Calculated properties

compound, symmetry, system, functional, average volume per atom [Å³ per atom]
B4Ni8Zn5, #65, -, GGA-PBE, 10.4
TiTaWSi6, P2, +1.5% uniaxial strain along [001], r²SCAN, 14.0
RbKNb2O6, P4/mmm, +1.6% uniaxial strain along [001], SevenNet-l3i5 (machine-learned potential), 13.7
Ga3AlSb4, Cm, +1.2% biaxial strain in the (001) plane, MACE-MPA-0 (machine-learned potential), 30.2